Relaxed structures from a DFT study of Ru(C6H6)(tmm) adsorbed on Ru(0001) precovered with 7.5 NH per nm²

They can include metastable forms and reference structures, such as a clean host or a free molecule. Learned potentials proposed many of the starting structures, and made any amorphous part.

A slab (C10H24N12Ru101), relaxed in rev-vdW-DF2 with the first 50 atoms held:
147
Lattice="13.5531 0 0 -6.7765 11.7373 0 0 0 27.5" pbc="T T F"
Ru 0 1.565 6
Ru 2.711 1.565 6
Ru 5.421 1.565 6
Ru 8.132 1.565 6
Ru 10.842 1.565 6
Ru -1.355 3.912 6
Ru 1.355 3.912 6
Ru 4.066 3.912 6
Ru 6.777 3.912 6
Ru 9.487 3.912 6
Ru -2.711 6.26 6
Ru 0 6.26 6
Ru 2.711 6.26 6
Ru 5.421 6.26 6
Ru 8.132 6.26 6
Ru -4.066 8.607 6
Ru -1.355 8.607 6
Ru 1.355 8.607 6
Ru 4.066 8.607 6
Ru 6.776 8.607 6
Ru -5.421 10.955 6
Ru -2.711 10.955 6
Ru 0 10.955 6
Ru 2.711 10.955 6
Ru 5.421 10.955 6
Ru 1.355 0.782 8.138
Ru 4.066 0.782 8.138
Ru 6.777 0.782 8.138
Ru 9.487 0.782 8.138
Ru 12.198 0.782 8.138
Ru 0 3.13 8.138
Ru 2.711 3.13 8.138
Ru 5.421 3.13 8.138
Ru 8.132 3.13 8.138
Ru 10.843 3.13 8.138
Ru -1.355 5.477 8.138
Ru 1.355 5.477 8.138
Ru 4.066 5.477 8.138
Ru 6.777 5.477 8.138
Ru 9.487 5.477 8.138
Ru -2.711 7.825 8.138
Ru 0 7.825 8.138
Ru 2.711 7.825 8.138
Ru 5.421 7.825 8.138
Ru 8.132 7.825 8.138
Ru -4.066 10.172 8.138
Ru -1.355 10.172 8.138
Ru 1.355 10.172 8.138
Ru 4.066 10.172 8.138
Ru 6.777 10.172 8.138
Ru 2.693 1.576 10.223
Ru 8.154 1.567 10.22
Ru 5.396 6.251 10.217
Ru 8.123 6.252 10.245
Ru -4.052 8.61 10.242
Ru -1.355 8.589 10.227
Ru 1.35 8.605 10.245
Ru -5.399 10.976 10.233
Ru 2.699 10.98 10.236
Ru 0.019 1.557 10.282
Ru 5.428 1.56 10.282
Ru 10.817 1.554 10.293
Ru -1.351 3.914 10.277
Ru 1.372 3.907 10.278
Ru 4.071 3.918 10.255
Ru 6.783 3.91 10.285
Ru 9.498 3.9 10.266
Ru 2.73 6.233 10.277
Ru -2.693 6.269 10.284
Ru -0.004 6.27 10.282
Ru 4.074 8.611 10.281
Ru 6.766 8.601 10.281
Ru -2.725 10.937 10.322
Ru 0.019 10.944 10.324
Ru 5.423 10.965 10.279
Ru 12.199 0.835 12.319
Ru 1.364 5.476 12.315
Ru 9.422 5.456 12.328
Ru 2.677 7.783 12.35
Ru 8.188 7.823 12.329
Ru 1.349 0.779 12.432
Ru 9.479 0.795 12.448
Ru 0.012 3.149 12.394
Ru 10.908 3.102 12.411
Ru 5.403 3.155 12.369
Ru -1.348 5.466 12.394
Ru 6.845 5.481 12.442
Ru 0.024 7.816 12.44
Ru 4.136 0.745 12.47
Ru 6.709 0.779 12.466
Ru 2.712 3.149 12.45
Ru 8.121 3.209 12.454
Ru 4.056 5.522 12.477
Ru -2.731 7.821 12.452
Ru 5.423 7.894 12.45
Ru -4.113 10.14 12.483
Ru 1.411 10.136 12.475
Ru -1.347 10.248 12.493
Ru 4.135 10.168 12.468
Ru 6.712 10.153 12.46
N 2.708 1.567 13.653
N 8.096 1.627 13.659
N 4.086 3.928 13.678
N 5.47 6.325 13.66
N -4.122 8.521 13.714
N 1.416 8.509 13.702
N -1.348 8.585 13.658
N -5.503 10.969 13.684
N 2.781 10.978 13.69
N 5.43 0.02 13.818
N 8.16 4.763 13.77
N 5.424 9.388 13.791
C 11.791 2.509 14.633
C -0.323 2.761 14.624
C 10.852 3.61 14.641
C 0.161 4.128 14.628
C -0.777 5.252 14.637
H 2.737 1.545 14.681
H 8.066 1.603 14.686
H 4.085 3.927 14.705
C -2.196 4.983 14.672
H 5.488 6.328 14.687
H 1.404 8.53 14.729
H -4.107 8.553 14.741
H -1.348 8.615 14.685
H -5.499 10.96 14.712
H 2.762 10.957 14.718
H 5.424 0.045 14.843
H 1.21 4.322 14.85
H 8.085 4.791 14.795
H 5.432 9.384 14.817
H 11.437 1.503 14.867
H 0.349 1.946 14.884
H 9.819 3.425 14.922
H -2.891 5.789 14.899
H -0.402 6.237 14.905
Ru -1.243 3.868 16.402
C -0.038 4.604 18.046
C -1.158 2.465 18.057
H 0.942 4.13 18.144
C -2.451 4.506 18.087
H -0.21 1.931 18.158
H 11.498 1.854 18.186
H 10.168 3.954 18.218
H -2.527 5.59 18.212
H -0.045 5.69 18.167
C -1.21 3.857 18.425

A slab (C10H24N12Ru101), relaxed in rev-vdW-DF2 with the first 50 atoms held:
147
Lattice="13.5531 0 0 -6.7765 11.7373 0 0 0 27.5" pbc="T T F"
Ru 0 1.565 6
Ru 2.711 1.565 6
Ru 5.421 1.565 6
Ru 8.132 1.565 6
Ru 10.842 1.565 6
Ru -1.355 3.912 6
Ru 1.355 3.912 6
Ru 4.066 3.912 6
Ru 6.777 3.912 6
Ru 9.487 3.912 6
Ru -2.711 6.26 6
Ru 0 6.26 6
Ru 2.711 6.26 6
Ru 5.421 6.26 6
Ru 8.132 6.26 6
Ru -4.066 8.607 6
Ru -1.355 8.607 6
Ru 1.355 8.607 6
Ru 4.066 8.607 6
Ru 6.776 8.607 6
Ru -5.421 10.955 6
Ru -2.711 10.955 6
Ru 0 10.955 6
Ru 2.711 10.955 6
Ru 5.421 10.955 6
Ru 1.355 0.782 8.138
Ru 4.066 0.782 8.138
Ru 6.777 0.782 8.138
Ru 9.487 0.782 8.138
Ru 12.198 0.782 8.138
Ru 0 3.13 8.138
Ru 2.711 3.13 8.138
Ru 5.421 3.13 8.138
Ru 8.132 3.13 8.138
Ru 10.843 3.13 8.138
Ru -1.355 5.477 8.138
Ru 1.355 5.477 8.138
Ru 4.066 5.477 8.138
Ru 6.777 5.477 8.138
Ru 9.487 5.477 8.138
Ru -2.711 7.825 8.138
Ru 0 7.825 8.138
Ru 2.711 7.825 8.138
Ru 5.421 7.825 8.138
Ru 8.132 7.825 8.138
Ru -4.066 10.172 8.138
Ru -1.355 10.172 8.138
Ru 1.355 10.172 8.138
Ru 4.066 10.172 8.138
Ru 6.777 10.172 8.138
Ru 5.407 1.579 10.222
Ru 10.87 1.558 10.227
Ru 1.356 3.916 10.236
Ru 8.116 6.245 10.226
Ru 5.435 6.254 10.242
Ru -1.337 8.612 10.25
Ru 1.361 8.591 10.226
Ru 4.058 8.608 10.249
Ru -2.69 10.979 10.243
Ru 5.402 10.969 10.242
Ru -0.024 1.548 10.285
Ru 2.729 1.553 10.283
Ru 8.139 1.558 10.288
Ru -1.352 3.901 10.262
Ru 4.071 3.916 10.252
Ru 6.771 3.934 10.287
Ru 9.498 3.908 10.298
Ru -2.732 6.253 10.252
Ru 0.015 6.276 10.277
Ru 2.714 6.258 10.267
Ru -4.069 8.604 10.288
Ru 6.781 8.599 10.29
Ru -5.419 10.949 10.28
Ru -0.012 10.944 10.325
Ru 2.716 10.962 10.299
Ru 1.361 0.822 12.326
Ru 8.088 3.173 12.337
Ru -1.413 5.452 12.342
Ru -2.645 7.819 12.345
Ru 0.055 3.126 12.373
Ru 5.416 3.126 12.356
Ru 2.71 3.153 12.367
Ru 1.369 5.463 12.382
Ru 4.08 5.479 12.365
Ru 2.711 7.844 12.361
Ru 5.351 7.811 12.375
Ru 4.126 10.121 12.381
Ru 6.839 10.129 12.449
Ru 4.058 0.816 12.477
Ru 6.848 0.777 12.485
Ru 9.422 0.775 12.471
Ru 12.212 0.829 12.471
Ru 10.866 3.199 12.469
Ru 6.762 5.447 12.496
Ru 9.554 5.454 12.461
Ru 0.01 7.811 12.477
Ru 8.157 7.886 12.467
Ru -1.397 10.146 12.486
Ru -4.133 10.16 12.482
Ru 1.388 10.24 12.495
N 5.454 10.922 13.635
N 10.801 1.616 13.678
N 5.461 1.652 13.681
N 1.376 3.901 13.679
N 5.34 6.284 13.685
N 8.183 6.26 13.665
N -1.392 8.525 13.715
N 1.441 8.59 13.678
N -2.779 10.984 13.698
N 8.14 0.014 13.818
N -2.64 4.747 13.784
N 8.12 9.38 13.805
H 5.446 1.648 14.707
H 10.776 1.586 14.705
H 1.412 3.899 14.704
H 5.325 6.302 14.711
H 8.183 6.285 14.691
H -1.381 8.548 14.742
H 1.443 8.582 14.704
H -2.762 10.979 14.726
H 5.5 10.966 14.668
H 8.146 0.024 14.844
H -2.656 4.748 14.81
H 8.072 9.375 14.83
H 1.056 0.123 14.93
H -0.59 1.925 15.31
H 5.312 9.05 15.547
H 3.606 10.91 15.505
C 0.785 0.393 15.957
C -0.16 1.419 16.179
C 5.41 9.235 16.622
C 3.777 11.027 16.58
H -4.773 10.577 16.899
C -5.458 11.41 17.068
H 3.072 11.68 17.103
H 5.979 8.485 17.178
Ru 5.878 11.31 17.235
C 4.361 9.936 17.311
C -0.547 1.773 17.508
H -1.294 2.549 17.676
C 0.954 0.019 18.39
C -0.002 1.062 18.602
C 4.643 10.228 18.686
H 3.953 10.865 19.242
H -5.43 11.191 19.235
H 5.2 9.498 19.277
H -0.338 1.287 19.615

A slab (C10H24N12Ru101), relaxed in rev-vdW-DF2 with the first 50 atoms held:
147
Lattice="13.5531 0 0 -6.7765 11.7373 0 0 0 27.5" pbc="T T F"
Ru 0 1.565 6
Ru 2.711 1.565 6
Ru 5.421 1.565 6
Ru 8.132 1.565 6
Ru 10.842 1.565 6
Ru -1.355 3.912 6
Ru 1.355 3.912 6
Ru 4.066 3.912 6
Ru 6.777 3.912 6
Ru 9.487 3.912 6
Ru -2.711 6.26 6
Ru 0 6.26 6
Ru 2.711 6.26 6
Ru 5.421 6.26 6
Ru 8.132 6.26 6
Ru -4.066 8.607 6
Ru -1.355 8.607 6
Ru 1.355 8.607 6
Ru 4.066 8.607 6
Ru 6.776 8.607 6
Ru -5.421 10.955 6
Ru -2.711 10.955 6
Ru 0 10.955 6
Ru 2.711 10.955 6
Ru 5.421 10.955 6
Ru 1.355 0.782 8.138
Ru 4.066 0.782 8.138
Ru 6.777 0.782 8.138
Ru 9.487 0.782 8.138
Ru 12.198 0.782 8.138
Ru 0 3.13 8.138
Ru 2.711 3.13 8.138
Ru 5.421 3.13 8.138
Ru 8.132 3.13 8.138
Ru 10.843 3.13 8.138
Ru -1.355 5.477 8.138
Ru 1.355 5.477 8.138
Ru 4.066 5.477 8.138
Ru 6.777 5.477 8.138
Ru 9.487 5.477 8.138
Ru -2.711 7.825 8.138
Ru 0 7.825 8.138
Ru 2.711 7.825 8.138
Ru 5.421 7.825 8.138
Ru 8.132 7.825 8.138
Ru -4.066 10.172 8.138
Ru -1.355 10.172 8.138
Ru 1.355 10.172 8.138
Ru 4.066 10.172 8.138
Ru 6.777 10.172 8.138
Ru 2.696 1.573 10.221
Ru 8.157 1.566 10.224
Ru 5.4 6.255 10.231
Ru 8.124 6.252 10.248
Ru -4.047 8.611 10.245
Ru -1.35 8.59 10.22
Ru 1.35 8.61 10.238
Ru -5.401 10.974 10.233
Ru 2.692 10.97 10.232
Ru 10.814 1.55 10.296
Ru 0.019 1.555 10.282
Ru 5.429 1.564 10.285
Ru -1.354 3.911 10.277
Ru 1.37 3.909 10.285
Ru 4.067 3.926 10.266
Ru 6.788 3.909 10.277
Ru 9.5 3.897 10.265
Ru 2.721 6.245 10.261
Ru -2.695 6.269 10.29
Ru -0.003 6.255 10.265
Ru 4.073 8.614 10.277
Ru 6.77 8.602 10.283
Ru -2.723 10.936 10.322
Ru 0.001 10.958 10.291
Ru 5.416 10.96 10.284
Ru 12.199 0.831 12.319
Ru 9.427 5.449 12.326
Ru 1.359 5.513 12.347
Ru 8.195 7.818 12.337
Ru 0.003 7.865 12.337
Ru 1.349 0.771 12.431
Ru 0.01 3.134 12.384
Ru 10.909 3.1 12.419
Ru 5.401 3.158 12.362
Ru -1.337 5.457 12.398
Ru 6.852 5.479 12.435
Ru 2.642 7.818 12.357
Ru 1.421 10.126 12.359
Ru 4.138 0.74 12.476
Ru 6.709 0.779 12.461
Ru 9.48 0.778 12.466
Ru 2.719 3.121 12.459
Ru 8.124 3.2 12.453
Ru -2.708 7.832 12.463
Ru 5.445 7.903 12.456
Ru -4.112 10.135 12.483
Ru 4.104 10.146 12.476
Ru -1.319 10.23 12.492
Ru 6.706 10.155 12.46
Ru 4.055 5.495 12.569
N 2.704 1.542 13.663
N 8.096 1.619 13.662
N 4.112 3.854 13.715
N 5.531 6.333 13.669
N 2.578 6.357 13.711
N -4.106 8.519 13.718
N -1.266 8.581 13.678
N 2.706 10.902 13.689
N -5.506 10.962 13.683
N 5.44 0.005 13.812
N 8.162 4.754 13.767
N 5.413 9.397 13.793
C 11.745 2.494 14.611
C -0.363 2.712 14.635
C 10.837 3.624 14.633
C -0.748 5.213 14.645
H 2.728 1.52 14.691
H 8.053 1.603 14.689
H 4.07 3.832 14.742
C 0.153 4.062 14.675
C -2.175 4.983 14.676
H 5.556 6.348 14.696
H 2.591 6.38 14.74
H -4.097 8.56 14.745
H -1.292 8.615 14.705
H 2.681 10.894 14.715
H -5.501 10.957 14.711
H 5.442 0.023 14.838
H 8.076 4.786 14.791
H 5.425 9.394 14.819
H 11.363 1.499 14.85
H 0.288 1.876 14.881
H 9.8 3.466 14.914
H 1.206 4.222 14.893
H -2.849 5.806 14.903
H -0.35 6.191 14.912
Ru -1.265 3.823 16.408
C -1.238 2.408 18.051
C -2.467 4.489 18.091
C -0.051 4.511 18.065
H -0.308 1.844 18.156
H 11.399 1.824 18.168
H 0.911 4.004 18.17
H 10.134 3.965 18.21
H -2.509 5.573 18.222
H -0.025 5.596 18.195
C -1.25 3.798 18.43

A slab (C10H24N12Ru101), relaxed in rev-vdW-DF2 with the first 50 atoms held:
147
Lattice="13.5531 0 0 -6.7765 11.7373 0 0 0 27.5" pbc="T T F"
Ru 0 1.565 6
Ru 2.711 1.565 6
Ru 5.421 1.565 6
Ru 8.132 1.565 6
Ru 10.842 1.565 6
Ru -1.355 3.912 6
Ru 1.355 3.912 6
Ru 4.066 3.912 6
Ru 6.777 3.912 6
Ru 9.487 3.912 6
Ru -2.711 6.26 6
Ru 0 6.26 6
Ru 2.711 6.26 6
Ru 5.421 6.26 6
Ru 8.132 6.26 6
Ru -4.066 8.607 6
Ru -1.355 8.607 6
Ru 1.355 8.607 6
Ru 4.066 8.607 6
Ru 6.776 8.607 6
Ru -5.421 10.955 6
Ru -2.711 10.955 6
Ru 0 10.955 6
Ru 2.711 10.955 6
Ru 5.421 10.955 6
Ru 1.355 0.782 8.138
Ru 4.066 0.782 8.138
Ru 6.777 0.782 8.138
Ru 9.487 0.782 8.138
Ru 12.198 0.782 8.138
Ru 0 3.13 8.138
Ru 2.711 3.13 8.138
Ru 5.421 3.13 8.138
Ru 8.132 3.13 8.138
Ru 10.843 3.13 8.138
Ru -1.355 5.477 8.138
Ru 1.355 5.477 8.138
Ru 4.066 5.477 8.138
Ru 6.777 5.477 8.138
Ru 9.487 5.477 8.138
Ru -2.711 7.825 8.138
Ru 0 7.825 8.138
Ru 2.711 7.825 8.138
Ru 5.421 7.825 8.138
Ru 8.132 7.825 8.138
Ru -4.066 10.172 8.138
Ru -1.355 10.172 8.138
Ru 1.355 10.172 8.138
Ru 4.066 10.172 8.138
Ru 6.777 10.172 8.138
Ru 2.696 1.574 10.221
Ru 8.157 1.566 10.223
Ru 5.4 6.255 10.231
Ru 8.124 6.252 10.248
Ru -4.047 8.611 10.245
Ru -1.35 8.591 10.22
Ru 1.349 8.61 10.238
Ru -5.401 10.974 10.233
Ru 2.692 10.97 10.232
Ru 10.814 1.549 10.296
Ru 0.019 1.555 10.283
Ru 5.429 1.564 10.285
Ru -1.354 3.912 10.275
Ru 1.37 3.91 10.285
Ru 4.067 3.926 10.266
Ru 6.787 3.909 10.277
Ru 9.5 3.897 10.265
Ru 2.721 6.245 10.261
Ru -2.695 6.269 10.29
Ru -0.003 6.255 10.266
Ru 4.073 8.614 10.277
Ru 6.77 8.602 10.283
Ru -2.723 10.936 10.322
Ru 0 10.958 10.29
Ru 5.416 10.96 10.284
Ru 12.199 0.831 12.32
Ru 9.427 5.449 12.327
Ru 1.358 5.513 12.349
Ru 8.195 7.818 12.337
Ru 0.003 7.865 12.337
Ru 1.348 0.772 12.432
Ru 0.011 3.135 12.382
Ru 10.909 3.099 12.418
Ru 5.4 3.158 12.363
Ru -1.338 5.459 12.396
Ru 6.852 5.478 12.436
Ru 2.642 7.818 12.357
Ru 1.421 10.126 12.359
Ru 4.138 0.74 12.476
Ru 6.709 0.779 12.461
Ru 9.48 0.778 12.466
Ru 2.718 3.122 12.46
Ru 8.123 3.2 12.452
Ru -2.708 7.832 12.463
Ru 5.445 7.903 12.456
Ru -4.112 10.135 12.483
Ru 4.104 10.146 12.477
Ru -1.319 10.231 12.492
Ru 6.706 10.155 12.46
Ru 4.055 5.495 12.569
N 2.704 1.542 13.663
N 8.095 1.619 13.661
N 4.112 3.854 13.715
N 5.531 6.333 13.669
N 2.579 6.358 13.711
N -4.107 8.519 13.719
N -1.267 8.582 13.678
N 2.706 10.902 13.689
N -5.506 10.962 13.684
N 5.439 0.006 13.812
N 8.162 4.752 13.767
N 5.413 9.398 13.793
C 11.767 2.489 14.607
C -0.346 2.74 14.639
C 10.832 3.597 14.63
H 2.729 1.52 14.691
H 8.052 1.602 14.688
H 4.07 3.833 14.742
C 0.136 4.101 14.69
C -2.21 4.966 14.681
C -0.79 5.231 14.65
H 5.557 6.348 14.697
H 2.594 6.384 14.74
H -4.097 8.561 14.745
H -1.293 8.617 14.705
H 2.681 10.895 14.715
H -5.502 10.957 14.712
H 5.442 0.023 14.838
H 11.408 1.484 14.842
H 8.079 4.782 14.792
H 5.425 9.394 14.819
H 0.323 1.919 14.885
H 9.799 3.414 14.91
H 1.186 4.285 14.903
H -2.903 5.774 14.901
H -0.416 6.218 14.917
Ru -1.281 3.827 16.411
C -1.255 2.413 18.056
C -2.503 4.483 18.084
C -0.087 4.526 18.078
H 11.386 1.821 18.165
H -0.321 1.857 18.169
H 0.879 4.028 18.191
H 10.102 3.951 18.195
H -2.556 5.567 18.213
H -0.071 5.611 18.206
C -1.282 3.804 18.434

A slab (C10H24N12Ru101), relaxed in rev-vdW-DF2 with the first 50 atoms held:
147
Lattice="13.5531 0 0 -6.7765 11.7373 0 0 0 27.5" pbc="T T F"
Ru 0 1.565 6
Ru 2.711 1.565 6
Ru 5.421 1.565 6
Ru 8.132 1.565 6
Ru 10.842 1.565 6
Ru -1.355 3.912 6
Ru 1.355 3.912 6
Ru 4.066 3.912 6
Ru 6.777 3.912 6
Ru 9.487 3.912 6
Ru -2.711 6.26 6
Ru 0 6.26 6
Ru 2.711 6.26 6
Ru 5.421 6.26 6
Ru 8.132 6.26 6
Ru -4.066 8.607 6
Ru -1.355 8.607 6
Ru 1.355 8.607 6
Ru 4.066 8.607 6
Ru 6.776 8.607 6
Ru -5.421 10.955 6
Ru -2.711 10.955 6
Ru 0 10.955 6
Ru 2.711 10.955 6
Ru 5.421 10.955 6
Ru 1.355 0.782 8.138
Ru 4.066 0.782 8.138
Ru 6.777 0.782 8.138
Ru 9.487 0.782 8.138
Ru 12.198 0.782 8.138
Ru 0 3.13 8.138
Ru 2.711 3.13 8.138
Ru 5.421 3.13 8.138
Ru 8.132 3.13 8.138
Ru 10.843 3.13 8.138
Ru -1.355 5.477 8.138
Ru 1.355 5.477 8.138
Ru 4.066 5.477 8.138
Ru 6.777 5.477 8.138
Ru 9.487 5.477 8.138
Ru -2.711 7.825 8.138
Ru 0 7.825 8.138
Ru 2.711 7.825 8.138
Ru 5.421 7.825 8.138
Ru 8.132 7.825 8.138
Ru -4.066 10.172 8.138
Ru -1.355 10.172 8.138
Ru 1.355 10.172 8.138
Ru 4.066 10.172 8.138
Ru 6.777 10.172 8.138
Ru 5.407 1.579 10.222
Ru 10.87 1.557 10.227
Ru 1.356 3.916 10.238
Ru 8.116 6.245 10.226
Ru 5.435 6.253 10.241
Ru -1.337 8.613 10.25
Ru 1.36 8.592 10.228
Ru 4.058 8.609 10.249
Ru -2.689 10.979 10.242
Ru 5.403 10.97 10.241
Ru -0.023 1.549 10.286
Ru 2.728 1.552 10.285
Ru 8.14 1.558 10.288
Ru -1.351 3.901 10.261
Ru 4.071 3.916 10.252
Ru 6.771 3.933 10.287
Ru 9.498 3.908 10.296
Ru -2.733 6.253 10.251
Ru 0.016 6.276 10.277
Ru 2.714 6.258 10.267
Ru -4.069 8.603 10.286
Ru 6.781 8.599 10.291
Ru -5.42 10.95 10.281
Ru -0.011 10.943 10.326
Ru 2.715 10.961 10.299
Ru 1.359 0.821 12.33
Ru 8.088 3.172 12.336
Ru -1.413 5.451 12.341
Ru -2.645 7.818 12.344
Ru 0.052 3.125 12.375
Ru 5.415 3.125 12.356
Ru 2.711 3.151 12.367
Ru 1.369 5.465 12.383
Ru 4.082 5.478 12.363
Ru 2.711 7.843 12.361
Ru 5.351 7.806 12.375
Ru 4.132 10.126 12.377
Ru 4.057 0.814 12.475
Ru 6.847 0.777 12.484
Ru 9.421 0.774 12.469
Ru 12.215 0.832 12.477
Ru 10.864 3.202 12.462
Ru 6.762 5.446 12.495
Ru 9.554 5.454 12.461
Ru 0.009 7.809 12.476
Ru 8.157 7.884 12.467
Ru -1.398 10.146 12.488
Ru 6.839 10.13 12.456
Ru -4.133 10.158 12.474
Ru 1.388 10.237 12.502
N 5.455 10.931 13.642
N 5.459 1.649 13.679
N 10.795 1.622 13.672
N 1.374 3.899 13.675
N 5.339 6.276 13.689
N 8.183 6.258 13.665
N -1.393 8.523 13.715
N 1.44 8.582 13.681
N -2.785 10.982 13.695
N 8.139 0.018 13.822
N -2.639 4.745 13.782
N 8.129 9.378 13.801
H 5.442 1.643 14.705
H 10.77 1.612 14.698
H 1.392 3.886 14.7
H 5.32 6.257 14.715
H 8.189 6.279 14.692
H -1.387 8.543 14.742
H 1.428 8.56 14.707
H -2.788 10.978 14.723
H 5.484 10.966 14.674
H 8.126 0.05 14.847
H -2.645 4.736 14.807
H 8.108 9.399 14.827
H 5.293 8.689 15.265
H 3.427 10.308 15.393
H -5.857 11.562 15.352
H 12.662 1.442 15.593
C 4.983 9.064 16.246
C 3.917 9.99 16.318
C -5.868 11.421 16.438
C 12.665 1.271 16.674
H -5.027 10.86 16.856
C 0.297 0.698 17.249
H 12.074 1.966 17.276
Ru 5.723 10.896 17.327
H 6.514 7.978 17.375
C 5.667 8.663 17.435
C 3.535 10.542 17.581
H 2.75 11.297 17.632
C 0.204 0.382 18.643
C 5.278 9.198 18.684
C 4.201 10.14 18.76
H -5.756 11.567 19.113
H -0.361 1.047 19.299
H 5.827 8.93 19.586
H 3.934 10.586 19.717
